Computed values

Compound; Symmetry; Case; Functional; Remark; Result
hexagonal CaCdAsH; P6₃mc; ε_[112̄0] = +0.5%, uniaxial; B1WC; -; "calculated smallest direct gap 2.035 eV; strain energy 0.119 meV atom⁻¹; applied uniaxial stress (σ > 0 for tension) 0.442 GPa"
AlB2-type MgB₂; P6/mmm; ε_[112̄0] = -3%, uniaxial; PBEsol; doubtful; strain energy 10.83 meV atom⁻¹
rhombohedral CoAuAg₂; R3m; -; r2SCAN; -; "D(E) averaged from about 0.2 eV below to about 0.2 eV above E_F 0.468 states/eV per atom; average v_F 6.109 10⁵ m/s; spin polarization near the Fermi level -43.87 %; largest single-site spin moment (m_max) 2.130 Bohr magnetons"
trigonal AgTlGeF₆; P312; -; HSE06; without LO-TO splitting; ω_max(Γ) 602 cm⁻¹
KSbTe2; R3m; -; PBEsol; -; enthalpy of formation -0.50 eV atom⁻¹
orthorhombic AuAg₄; Immm; -; r2SCAN; -; "a 2.879 Å; unit-cell edge length b 4.137 Å; unit cell dimension c 14.54 Å; density 12.05 g cm⁻³; average distance from each atom to its closest neighbor 2.879 Å"
triclinic ordered Al₁.₅Ga₀.₅S₃; P1; -; r²SCAN+D3(BJ)-ATM; -; direction-averaged hole mass m_h (harmonic mean) 1.537 m_0
Ga2Al3Bi5; I-4m2; -; r2SCAN; without LO-TO splitting; ω_max(Γ) 312 cm⁻¹